[r2SCAN-D4/SMD//B3LYP-D4] oxidative attack of H2O2 on the Si–Ge bond of the SiH2(GeH3)–GeH3 cluster model of SiGe in water, 3 additional explicit water molecules, 1 M etchant, stepwise oxidation (remark: this method missed its lab check; ωB97M-V's barriers for Ge and SiGe are far above those from measured etch rates): effective activation Gibbs energy at 25 °C (maximum rise above the lowest preceding minimum, reactants included) = 90.6 kJ/mol, log10(k_Eyring/s⁻¹) per bond at 25 °C with 1 mol/L etchant = -3.1
[ωB97M-V/C-PCM//B3LYP-D4] F⁻-induced Si–Si bond breaking in water at a Si(OH)F-Si edge position of the H-passivated Si10 cage mimicking Si(100), microsolvated by 3 extra waters, 1 mol/L etchant, associative route (remark: this method missed its lab check): effective activation Gibbs energy at 25 °C (maximum rise above the lowest preceding minimum, reactants included) = 21.7 kJ/mol, log10(k_Eyring/s⁻¹) per bond at 25 °C with 1 mol/L etchant = 9.0
[LC-ωPBE-D3(BJ)/SMD//B3LYP-D4] aqueous-phase hydrolysis of the Si-O linkage by water in the Si(OH)3-OSi(OH)3 cluster representing SiO2, 2 additional explicit water molecules, pure water, associative mechanism (remark: this method missed its lab check): effective activation Gibbs energy at 25 °C (maximum rise above the lowest preceding minimum, reactants included) = 89.4 kJ/mol, log₁₀(k_TST/s⁻¹) per bond (pure H₂O, 25 °C) = -2.9
[ωB97M-V/C-PCM//B3LYP-D4] the aqueous cleavage of the Si-O bond of Si(CH2NH2)(OH)2-OSiH3 (a cluster model of a low-k film or a silane's monolayer) by HF2⁻, 3 further explicit waters, etchant at 1 mol/L, associative path (remark: this method missed its lab check): effective activation Gibbs energy at 25 °C (maximum rise above the lowest preceding minimum, reactants included) = 43.3 kJ/mol, log10(k_Eyring/s⁻¹) per bond at 25 °C with 1 mol/L etchant = 5.2